DFT results

## RuIrNi2Al4 (R-3m, rhombohedral)
WC results
N(E) within ~0.2 eV of E_F: 0.547 states/eV per atom

## HAlO2 (Pnnm, orthorhombic)
PBEsol+D3(BJ) results
energy relative to the Pnma phase: 14.39 meV per atom

## AuCoO3 (Cmcm, orthorhombic)
DFT-r2SCAN results
largest local magnetic moment (spin contribution): 2.730 μB

## Fe3Au (Pm-3m, cubic)
WC results
lowest q = 0 optical phonon frequency ν_opt (minus sign if imaginary): 148.6 cm^-1

## Si6C5Ge (Cm)
PET-OMAD-S (machine-learned potential) results
mean atomic volume: 12 A^3/atom

## cubic lead titanate, started as Pm-3m
DFT (LDA) results
calculated electronic band gap: 1.6 eV

## Ba2ZrPbO6 (I4/m), -0.8% biaxial strain in the (001) plane
DFT-r2SCAN results
mean atomic volume: 15 A^3/atom

## Cd3HgZnSe5 (Cm, monoclinic)
DFT-PBEsol results
average nearest-neighbor distance at the 4-coordinate Se site: 2.600 Å